Simulation summary

Bi2Ge2Te5 in R3m, n-type conduction; r²SCAN + SOC (remark: The undoped crystal's own electrons and holes change the coefficient by 10 μV/K or more up to 10²⁰ per cm³ at 300 K, up to 10²⁰ at 600 K and up to 10²¹ at 900 K, and the second set's often at heavier doping and lower temperature too. Those values, of which some even have their sign reversed, hang on the overlap, and on giving electrons and holes the same relaxation time. r2SCAN can close a real gap. HSE06 gives these bands no gap); thermopower at 600 K for a doping level of 1e+18 cm⁻³: -5 μV/K; thermopower at 600 K for a doping level of 1e+19 cm⁻³: -10 μV/K; thermopower at 600 K for a doping level of 1e+20 cm⁻³: -68 μV/K; thermopower at 600 K for a doping level of 1e+21 cm⁻³: -86 μV/K
W3MoTe2Se6 in P-6m2, holes; HSE06 + SOC; thermopower at 900 K for a doping level of 1e+18 cm⁻³: 367 μV/K; thermopower at 900 K for a doping level of 1e+19 cm⁻³: 466 μV/K; thermopower at 900 K for a doping level of 1e+20 cm⁻³: 274 μV/K; thermopower at 900 K for a doping level of 1e+21 cm⁻³: 103 μV/K
AgAsO3 in R-3, hole carriers; r²SCAN + SOC (remark: The undoped crystal's own electrons and holes change the coefficient by 10 μV/K or more up to 10¹⁹ per cm³ at 900 K, and the second set's often at heavier doping and lower temperature too. Those values hang on the gap, and on giving electrons and holes the same relaxation time. r2SCAN usually makes a gap too narrow. HSE06 gives these bands a gap of 2.17 eV); thermopower at room temperature for a doping level of 1e+18 cm⁻³: 737 μV/K; thermopower at room temperature for a doping level of 1e+19 cm⁻³: 539 μV/K; thermopower at room temperature for a doping level of 1e+20 cm⁻³: 341 μV/K; thermopower at room temperature for a doping level of 1e+21 cm⁻³: 151 μV/K
LiNbO3-type SnMgO3, at a temperature of 600 K; r2SCAN; cubic-to-harmonic force ratio in percent at classical thermal displacements: 20; 4ph percentage of the scattering rate of heat-carrying modes: 6; off-diagonal contribution to lattice thermal conductivity in percent: 6